Calculated properties

SevenNet-l3i5 (machine-learned potential) run on Sc3Te (space group Cmcm) finished: shear modulus (Hill average) = 21.85 GPa, Young's modulus (Hill average) = 59.21 GPa, Poisson's ratio (Hill average) = 0.355, longitudinal speed of sound in a polycrystal = 4.642 km/s, transverse speed of sound in a polycrystal = 2.202 km/s, elastic Debye temperature = 255.1 K
optB88-vdW run on Al1 Ba2 Li1 S4 (space group #11), (001) surface, d_slab = 15.6 Å finished: electron affinity = 1.86 eV